C2H2 adsorbed on the Rh(111) surface was studied in rev-vdW-DF2, where its shortest bond from adsorbate C to surface Rh equals 2.01 Å, its C-H bond length within the adsorbate equals 1.10 Å and its C-C bond length within the adsorbate equals 1.39 Å.